Computed values

When an O atom (bonded to 4 Zn; 3.06 Å from the defect) at an O vacancy holding one H (charge +1; as H on metal; the missing O was bonded to 2 Ga and 1 Zn; nearest metals Ga at 1.7 Å, Zn at 2.1 Å, Ga at 2.4 Å, Zn at 3.5 Å and Zn at 3.6 Å) in amorphous indium gallium zinc oxide with an atomic ratio of In:Ga:Zn = 1:1:2 is calculated with r²SCAN (remark: not checked against measurements; a learned potential made the glass; without the cell's charged background, about 0.2 eV higher per unit of positive charge; with the core hole its sign may differ), the initial-state oxygen 1s core-electron binding energy minus its mean value in the film without defects is 0.20 eV and the O 1s binding energy shift without final-state effects, relative to the same atom in the absence of the defect is 0.18 eV.

We ran r²SCAN on an O atom (bonded to 3 In and 1 Zn; 3.30 Å from the defect) at an O vacancy with one H 2.3 Å away (charge -1; as H on metal; the missing O was bonded to 1 In and 2 Ga; the metals nearest to the vacant site are Ga at 1.7 Å, In at 1.7 Å, Ga at 2.2 Å, Zn at 3.2 Å and In at 3.2 Å) in amorphous In-Ga-Zn oxide (In:Ga:Zn = 2:1:1) (remark: not checked against measurements; a learned potential made the glass; it may ionize in a larger cell; metals trap two of the electrons, and in HSE06 such forms are almost never as stable as charge +1; without the cell's charged background, about 0.2 eV higher per unit of positive charge; with the core hole its sign may differ) and found that its initial-state oxygen 1s core-electron binding energy minus its mean value in the film without defects is 0.14 eV and its O 1s binding energy shift without final-state effects, relative to the same atom in the absence of the defect is 0.00 eV.

When an O atom (bonded to 2 In and 2 Zn; 2.88 Å from the defect) at an O vacancy (charge +2; the missing O was bonded to 2 In and 2 Zn; nearest metals In at 2.2 Å, Zn at 2.3 Å, Zn at 2.5 Å, In at 2.7 Å and Zn at 2.9 Å) in amorphous oxide of In and Zn in the atomic ratio 1:1 is calculated with r²SCAN (remark: not checked against measurements; a learned potential made the glass; includes a lasting rearrangement of the glass; without the cell's charged background, about 0.2 eV higher per unit of positive charge; with the core hole its sign may differ), the initial-state oxygen 1s core-electron binding energy minus its mean value in the film without defects is 0.20 eV and the O 1s binding energy shift without final-state effects, relative to the same atom in the absence of the defect is 0.08 eV.

When an O atom (bonded to 1 In and 2 Ga; 3.27 Å from the defect) at interstitial H (charge -1; as a hydroxyl; nearest metals In at 2.5 Å, Ga at 2.7 Å, In at 2.8 Å, In at 2.8 Å and Ga at 2.9 Å) in amorphous oxide of In and Ga in the atomic ratio 2:1 is calculated with r²SCAN (remark: not checked against measurements; a learned potential made the glass; it may ionize in a larger cell; metals trap two of the electrons, and in HSE06 such forms are almost never as stable as charge +1; includes a lasting rearrangement of the glass; without the cell's charged background, about 0.2 eV higher per unit of positive charge; with the core hole its sign may differ), the initial-state oxygen 1s core-electron binding energy minus its mean value in the film without defects is 0.37 eV and the O 1s binding energy shift without final-state effects, relative to the same atom in the absence of the defect is -0.10 eV.

When an O atom (bonded to 1 In and 2 Zn; 3.34 Å from the defect) at an O vacancy with one H 3.8 Å away (charge -1; as H on metal; the missing O was bonded to 1 Ga and 2 Zn; the metals nearest to the vacant site are In at 1.6 Å, In at 1.8 Å, Zn at 1.9 Å, Zn at 3.5 Å and In at 3.6 Å) in amorphous indium gallium zinc oxide with an atomic ratio of In:Ga:Zn = 5:1:3 is calculated with r²SCAN (remark: not checked against measurements; a learned potential made the glass; it may ionize in a larger cell; metals trap two of the electrons, and in HSE06 such forms are almost never as stable as charge +1; without the cell's charged background, about 0.2 eV higher per unit of positive charge; with the core hole its sign may differ), the initial-state oxygen 1s core-electron binding energy minus its mean value in the film without defects is -0.66 eV and the O 1s binding energy shift without final-state effects, relative to the same atom in the absence of the defect is -0.08 eV.

When an O atom (bonded to 2 Ga and 1 Zn; 3.94 Å from the defect) at interstitial H (charge +1; as a hydroxyl; nearest metals Ga at 2.3 Å, Ga at 2.4 Å, Zn at 2.5 Å, Zn at 2.6 Å and Ga at 3.1 Å) in amorphous indium gallium zinc oxide with an atomic ratio of In:Ga:Zn = 1:4:1 is calculated with r²SCAN (remark: not checked against measurements; a learned potential made the glass; without the cell's charged background, about 0.2 eV higher per unit of positive charge; with the core hole its sign may differ), the initial-state oxygen 1s core-electron binding energy minus its mean value in the film without defects is -0.74 eV and the O 1s binding energy shift without final-state effects, relative to the same atom in the absence of the defect is 0.08 eV.

We ran r²SCAN on an O atom (bonded to 3 Zn; 3.16 Å from the defect) at an O vacancy (charge 0; the missing O was bonded to 1 Ga and 3 Zn; nearest metals Zn at 1.5 Å, Ga at 1.7 Å, Zn at 2.2 Å, Zn at 2.2 Å and Zn at 3.3 Å) in amorphous Ga-Zn oxide (Ga:Zn = 1:2) (remark: not checked against measurements; a learned potential made the glass; with the core hole its sign may differ) and found that its initial-state oxygen 1s core-electron binding energy minus its mean value in the film without defects is -0.66 eV and its O 1s binding energy shift without final-state effects, relative to the same atom in the absence of the defect is -0.16 eV.

We ran r²SCAN on an O atom (neighbours In at 2.04 Å (which has 5 O), In at 2.15 Å (4 O), In at 2.18 Å (5 O); 3.32 Å from the defect) at an O vacancy holding one H (charge -1; as H on metal; the missing O was bonded to 3 In and 1 Zn; nearest metals In at 1.9 Å, In at 2.1 Å, In at 2.6 Å, Zn at 2.7 Å and In at 2.9 Å) in amorphous oxide of In and Zn in the atomic ratio 2:1 (remark: not checked against measurements; a learned potential made the glass; it may ionize in a larger cell; metals trap two of the electrons, and in HSE06 such forms are almost never as stable as charge +1; without the cell's charged background, about 0.2 eV higher per unit of positive charge; with the core hole its sign may differ) and found that its initial-state oxygen 1s core-electron binding energy minus its mean value in the film without defects is -0.23 eV and its O 1s binding energy shift without final-state effects, relative to the same atom in the absence of the defect is -0.76 eV.

When an O atom (bonded to 1 In, 2 Ga and 1 Zn; 3.99 Å from the defect) at interstitial H (charge +1; as a hydroxyl; nearest metals Zn at 2.2 Å, Zn at 2.4 Å, In at 2.6 Å, Zn at 2.6 Å and Ga at 2.9 Å) in amorphous In-Ga-Zn oxide (In:Ga:Zn = 1:3:2) is calculated with r²SCAN (remark: not checked against measurements; a learned potential made the glass; without the cell's charged background, about 0.2 eV higher per unit of positive charge; with the core hole its sign may differ), the initial-state oxygen 1s core-electron binding energy minus its mean value in the film without defects is 0.35 eV and the O 1s binding energy shift without final-state effects, relative to the same atom in the absence of the defect is 0.06 eV.

When an O atom (bonded to 2 In and 2 Zn; 3.74 Å from the defect) at an O vacancy holding two H (charge +2; as one H on metal and a hydroxyl; the missing O was bonded to 2 In and 1 Zn; nearest metals Zn at 1.9 Å, In at 2.0 Å, In at 2.0 Å, In at 3.2 Å and Zn at 3.9 Å) in amorphous oxide of In and Zn in the atomic ratio 1:2 is calculated with r²SCAN (remark: not checked against measurements; a learned potential made the glass; without the cell's charged background, about 0.2 eV higher per unit of positive charge; with the core hole its sign may differ), the initial-state oxygen 1s core-electron binding energy minus its mean value in the film without defects is 0.31 eV and the O 1s binding energy shift without final-state effects, relative to the same atom in the absence of the defect is -0.02 eV.

We ran r²SCAN on an O atom (bonded to 1 Ga and 2 Zn; 2.84 Å from the defect) at an O vacancy holding one H (charge +1; as H on metal; the missing O was bonded to 2 Ga and 1 Zn; nearest metals Ga at 1.9 Å, Zn at 2.0 Å, Ga at 2.5 Å, Ga at 2.5 Å and Zn at 3.5 Å) in amorphous oxide of Ga and Zn in the atomic ratio 2:1 (remark: not checked against measurements; a learned potential made the glass; includes a lasting rearrangement of the glass; without the cell's charged background, about 0.2 eV higher per unit of positive charge; with the core hole its sign may differ) and found that its initial-state oxygen 1s core-electron binding energy minus its mean value in the film without defects is -0.65 eV and its O 1s binding energy shift without final-state effects, relative to the same atom in the absence of the defect is 0.23 eV.

We ran r²SCAN on an O atom (bonded to 3 Ga; 2.62 Å from the defect) (the lower in shift of 2 such) at interstitial H (charge -1; as H on metal; nearest metals Ga at 1.6 Å, Ga at 2.6 Å, Ga at 2.7 Å, Ga at 2.8 Å and Zn at 2.9 Å) in amorphous Ga-Zn oxide (Ga:Zn = 5:1) (remark: not checked against measurements; a learned potential made the glass; usually not the lowest form at this charge; without the cell's charged background, about 0.2 eV higher per unit of positive charge; with the core hole its sign may differ) and found that its initial-state oxygen 1s core-electron binding energy minus its mean value in the film without defects is -0.40 eV and its O 1s binding energy shift without final-state effects, relative to the same atom in the absence of the defect is -0.15 eV.

When an O atom (bonded to 1 In and 2 Ga; 3.86 Å from the defect) at an O vacancy with one H 3.2 Å away (charge -1; as H on metal; the missing O was bonded to 1 In and 2 Ga; the metals nearest to the vacant site are In at 1.7 Å, Ga at 1.7 Å, Ga at 2.2 Å, Ga at 2.6 Å and Ga at 3.5 Å) in amorphous In-Ga oxide (In:Ga = 1:1) is calculated with r²SCAN (remark: not checked against measurements; a learned potential made the glass; metals trap two of the electrons, and in HSE06 such forms are almost never as stable as charge +1; includes a lasting rearrangement of the glass; without the cell's charged background, about 0.2 eV higher per unit of positive charge; with the core hole its sign may differ), the initial-state oxygen 1s core-electron binding energy minus its mean value in the film without defects is -0.38 eV and the O 1s binding energy shift without final-state effects, relative to the same atom in the absence of the defect is -0.01 eV.

We ran r²SCAN on an O atom (bonded to 4 In; 3.90 Å from the defect) at an O vacancy (charge +2; the missing O was bonded to 4 In; nearest metals In at 2.3 Å, In at 2.7 Å, In at 2.7 Å, In at 2.8 Å and In at 3.4 Å) in amorphous In-Zn oxide (In:Zn = 5:1) (remark: not checked against measurements; a learned potential made the glass; without the cell's charged background, about 0.2 eV higher per unit of positive charge; with the core hole its sign may differ) and found that its initial-state oxygen 1s core-electron binding energy minus its mean value in the film without defects is 0.02 eV and its O 1s binding energy shift without final-state effects, relative to the same atom in the absence of the defect is 0.05 eV.

We ran r²SCAN on an O atom (bonded to 3 In and 1 Ga; 2.84 Å from the defect) at an O vacancy holding two H (charge +2; as one H on metal and a hydroxyl; the missing O was bonded to 3 In and 1 Ga; nearest metals In at 2.1 Å, In at 2.2 Å, Ga at 2.4 Å, In at 2.4 Å and Ga at 3.7 Å) in amorphous indium gallium zinc oxide with an atomic ratio of In:Ga:Zn = 3:2:1 (remark: not checked against measurements; a learned potential made the glass; without the cell's charged background, about 0.2 eV higher per unit of positive charge; with the core hole its sign may differ) and found that its initial-state oxygen 1s core-electron binding energy minus its mean value in the film without defects is 0.45 eV and its O 1s binding energy shift without final-state effects, relative to the same atom in the absence of the defect is 0.28 eV.

When an O atom (bonded to 1 In, 1 Ga and 1 Zn; 2.92 Å from the defect) at an O vacancy holding one H (charge +1; as H on metal; the missing O was bonded to 1 In and 2 Ga; nearest metals Ga at 1.8 Å, In at 2.3 Å, Zn at 2.8 Å, Zn at 2.8 Å and Zn at 3.1 Å) in amorphous indium gallium zinc oxide with an atomic ratio of In:Ga:Zn = 1:2:1 is calculated with r²SCAN (remark: not checked against measurements; a learned potential made the glass; without the cell's charged background, about 0.2 eV higher per unit of positive charge; with the core hole its sign may differ), the initial-state oxygen 1s core-electron binding energy minus its mean value in the film without defects is -0.18 eV and the O 1s binding energy shift without final-state effects, relative to the same atom in the absence of the defect is -0.23 eV.

We ran r²SCAN on an O atom (bonded to 1 In and 3 Zn; 3.44 Å from the defect) at interstitial H (charge -1; as H on metal; nearest metals Zn at 1.7 Å, Zn at 1.7 Å, Ga at 2.9 Å, Zn at 3.1 Å and Ga at 3.4 Å) in amorphous indium gallium zinc oxide with an atomic ratio of In:Ga:Zn = 1:3:6 (remark: not checked against measurements; a learned potential made the glass; usually not the lowest form at this charge; without the cell's charged background, about 0.2 eV higher per unit of positive charge; with the core hole its sign may differ) and found that its initial-state oxygen 1s core-electron binding energy minus its mean value in the film without defects is -0.14 eV and its O 1s binding energy shift without final-state effects, relative to the same atom in the absence of the defect is -0.05 eV.

When an O atom (bonded to 3 In and 1 Ga; 3.13 Å from the defect) at an O vacancy holding two H (charge +2; as one H on metal and a hydroxyl; the missing O was bonded to 1 In and 2 Ga; nearest metals Ga at 1.8 Å, Ga at 1.9 Å, In at 2.3 Å, Ga at 3.1 Å and Ga at 3.3 Å) in amorphous In-Ga oxide (In:Ga = 1:5) is calculated with r²SCAN (remark: not checked against measurements; a learned potential made the glass; without the cell's charged background, about 0.2 eV higher per unit of positive charge; with the core hole its sign may differ), the initial-state oxygen 1s core-electron binding energy minus its mean value in the film without defects is -0.01 eV and the O 1s binding energy shift without final-state effects, relative to the same atom in the absence of the defect is -0.12 eV.

We ran r²SCAN on an O atom (bonded to 2 In and 1 Ga; to 3 In and 1 Ga without the defect; 2.75 Å from the defect) at an O vacancy holding one H (charge +1; as H on metal; the missing O was bonded to 3 In and 1 Ga; nearest metals In at 2.1 Å, In at 2.1 Å, Ga at 2.4 Å, In at 2.6 Å and In at 3.6 Å) in amorphous oxide of In and Ga in the atomic ratio 3:1 (remark: not checked against measurements; a learned potential made the glass; without the cell's charged background, about 0.2 eV higher per unit of positive charge; with the core hole its sign may differ) and found that its initial-state oxygen 1s core-electron binding energy minus its mean value in the film without defects is 0.43 eV and its O 1s binding energy shift without final-state effects, relative to the same atom in the absence of the defect is 0.08 eV.

We ran r²SCAN on an O atom (bonded to 3 Ga; 3.96 Å from the defect) at an O vacancy (charge +2; the missing O was bonded to 3 Ga; nearest metals Ga at 1.6 Å, Ga at 2.1 Å, Ga at 2.2 Å, Ga at 3.1 Å and Ga at 3.3 Å) in Ga2O3 in the amorphous phase (remark: not checked against measurements; a learned potential made the glass; includes a lasting rearrangement of the glass; without the cell's charged background, about 0.2 eV higher per unit of positive charge; with the core hole its sign may differ) and found that its initial-state oxygen 1s core-electron binding energy minus its mean value in the film without defects is 0.08 eV and its O 1s binding energy shift without final-state effects, relative to the same atom in the absence of the defect is -0.17 eV.

When an O atom (bonded to 3 In, 1 Ga and 1 Zn; 2.48 Å from the defect) at an O vacancy with one H 2.3 Å away (charge +1; as H on metal; the missing O was bonded to 1 In, 1 Ga and 2 Zn; the metals nearest to the vacant site are Ga at 2.0 Å, Zn at 2.2 Å, Zn at 2.4 Å, In at 3.0 Å and Ga at 3.1 Å) in InGaZnO4 in the amorphous phase is calculated with r²SCAN (remark: not checked against measurements; a learned potential made the glass; without the cell's charged background, about 0.2 eV higher per unit of positive charge; with the core hole its sign may differ), the initial-state oxygen 1s core-electron binding energy minus its mean value in the film without defects is -0.28 eV and the O 1s binding energy shift without final-state effects, relative to the same atom in the absence of the defect is -0.37 eV.

We ran r²SCAN on an O atom (bonded to 1 In, 1 Ga and 2 Zn; 3.41 Å from the defect) at an O vacancy with one H 2.3 Å away (charge -1; as H on metal; the missing O was bonded to 2 In and 1 Zn; the metals nearest to the vacant site are In at 1.6 Å, In at 1.8 Å, Zn at 2.3 Å, Zn at 2.8 Å and Zn at 3.3 Å) in amorphous In-Ga-Zn oxide (In:Ga:Zn = 2:1:2) (remark: not checked against measurements; a learned potential made the glass; metals trap two of the electrons, and in HSE06 such forms are almost never as stable as charge +1; without the cell's charged background, about 0.2 eV higher per unit of positive charge; with the core hole its sign may differ) and found that its initial-state oxygen 1s core-electron binding energy minus its mean value in the film without defects is 0.15 eV and its O 1s binding energy shift without final-state effects, relative to the same atom in the absence of the defect is -0.26 eV.

When an O atom (bonded to 1 In and 2 Ga; 2.96 Å from the defect) at an O vacancy holding two H (charge +2; as one H on metal and a hydroxyl; the missing O was bonded to 2 In and 1 Ga; nearest metals Ga at 1.9 Å, In at 2.3 Å, In at 2.4 Å, In at 3.4 Å and Ga at 3.5 Å) in amorphous In-Ga oxide (In:Ga = 1:2) is calculated with r²SCAN (remark: not checked against measurements; a learned potential made the glass; includes a lasting rearrangement of the glass; without the cell's charged background, about 0.2 eV higher per unit of positive charge; with the core hole its sign may differ), the initial-state oxygen 1s core-electron binding energy minus its mean value in the film without defects is 0.35 eV and the O 1s binding energy shift without final-state effects, relative to the same atom in the absence of the defect is 0.15 eV.

When an O atom (bonded to 2 Ga and 2 Zn; 3.93 Å from the defect) at interstitial H (charge -1; as H on metal; nearest metals Zn at 1.6 Å, Zn at 1.8 Å, Ga at 3.1 Å, Ga at 3.2 Å and Zn at 3.3 Å) in amorphous oxide of Ga and Zn in the atomic ratio 1:1 is calculated with r²SCAN (remark: not checked against measurements; a learned potential made the glass; usually not the lowest form at this charge; without the cell's charged background, about 0.2 eV higher per unit of positive charge; with the core hole its sign may differ), the initial-state oxygen 1s core-electron binding energy minus its mean value in the film without defects is 0.32 eV and the O 1s binding energy shift without final-state effects, relative to the same atom in the absence of the defect is -0.20 eV.